{"compound": "SiO2 on Si(001) (model 2)", "system": "Si atom (bonded to 1 H at 1.55 Å, 1 O at 1.73 Å and 3 Si at 2.40 to 2.52 Å; bonded to the added H; 2.0 Å into the Si from the interface) at interstitial H (charge -1; 2.5 Å into the Si from the interface) in a stack", "method": "HSE06 ΔSCF", "remark": "atoms' shifts narrowly missed their lab check; one small model of the interface; the frozen core made Si's shifts 12% too large in test molecules", "Si 2p chemical shift relative to the same atom in the absence of the defect [eV]": -0.94}
{"compound": "SiO2/4H-SiC stack with (0001) and (000-1) interfaces", "system": "Si atom (bonded to 4 O at 1.59 to 1.62 Å; 4.5 Å into the amorphous SiO2 from the interface at the Si face (0001) of 4H-SiC) in a stack", "method": "r2SCAN ΔSCF on HSE06 geometries", "remark": "atoms' shifts narrowly missed their lab check; one small model of the interface; the frozen core made Si's shifts 12% too large in test molecules; includes this model's interface dipole", "E_B − ⟨E_B⟩ for Si 2p (average taken inside the 4H-SiC) [eV]": 2.36}
{"compound": "diamond cubic Si", "system": "substitutional rhenium, charge -1, atom: Si with 1 Re at 2.34 Å and 3 Si at 2.36 Å, 2.3 Å from the defect", "method": "r2SCAN ΔSCF", "remark": "such values missed their lab check; one k-point can split like atoms by about 0.3 eV; the frozen core may make Si's shifts 10 to 20% too large", "Si 2p core-level binding energy shift from the defect-free crystal [eV]": -0.83, "initial-state contribution to the Si 2p core-level shift relative to the perfect crystal [eV]": -0.83, "core-hole screening component of the silicon 2p XPS chemical shift vs. the defect-free crystal [eV]": 0.00}